BaY2S4 (Pnma): theory against experiment

### Density
| source | value | notes |
|---|---|---|
| r2SCAN+rVV10 | 4.13 g/cm³ | calculated |
| r2SCAN meta-GGA | 4.07 g/cm³ | calculated |
| HSE06 hybrid DFT | 4.1 g/cm³ | calculated |
| HSEsol | 4.22 g/cm³ | calculated |
| experiment | 4.1 g/cm³ | CaFe2O4 type, pycnometry |